Computed values

H interstitial near the m-ZrO2(001)/a-SiO2 interface, depth of 1.5 Å in amorphous SiO2 from interface 1, 1 O neighbor(s) in charge state +1, 1 Si neighbor(s) in charge state -1 | r²SCAN (remark: one site in one model; includes a wider rearrangement of the stack; not converged with the cell's size; its depth differs with its charge; the same calculation in HSE06 missed its lab check) | (+1/-1) charge transition level above the VBM of monoclinic ZrO2 3.55 eV